Calculated properties

With r2SCAN+rVV10, we obtain for a 4-layer stack of H-MoTe2 in AbA BcB AbA BcB stacking (stacking listed bottom to top, anions in uppercase, symmetric dual-gate doping, electronic temperature 300 K, fixed atomic positions, step = top minus bottom vacuum potential, both extrapolated to the midplane between the outermost atoms) (remark: this method missed its lab check) a Δφ (3×10¹³ electrons/cm²) of -21.6 mV. With rev-vdW-DF2, we obtain for a 3-layer WS2 slab with the stacking sequence AbA-CaC-AbA (stacking listed bottom to top, anions in uppercase, symmetric dual-gate doping, electronic temperature 300 K, fixed atomic positions, step = top minus bottom vacuum potential, both extrapolated to the midplane between the outermost atoms) (remark: the same calculation in r2SCAN+rVV10 missed its lab check) a Δφ (3×10¹³ electrons/cm²) of 0.0 mV. Calculations on a 4-layer MoS2 slab with stacking order AbA BcB CaC AbA (stacking listed bottom to top, anions in uppercase, symmetric dual-gate doping, electronic temperature 300 K, fixed atomic positions, step = top minus bottom vacuum potential, both extrapolated to the midplane between the outermost atoms) with r2SCAN+rVV10 (remark: this method missed its lab check) yield a Δφ (3×10¹³ electrons/cm²) of -21.2 mV. Calculations on the AcBbA BcCaB structure of bilayer α-In2Se3 with octahedral sides out and tetrahedral sides in (stacking listed bottom to top, anions in uppercase, symmetric dual-gate doping, electronic temperature 300 K, fixed atomic positions, step = top minus bottom vacuum potential, both extrapolated to the midplane between the outermost atoms) with rev-vdW-DF2 (remark: the same calculation in r2SCAN+rVV10 missed its lab check) yield a Δφ (3×10¹³ electrons/cm²) of -19.4 mV. Calculations on an AbbA BccB-stacked parallel InSe bilayer (stacking listed bottom to top, anions in uppercase, symmetric dual-gate doping, electronic temperature 300 K, fixed atomic positions, step = top minus bottom vacuum potential, both extrapolated to the midplane between the outermost atoms) with r2SCAN+rVV10 (remark: this method missed its lab check) yield a Δφ (3×10¹³ electrons/cm²) of -9.6 mV.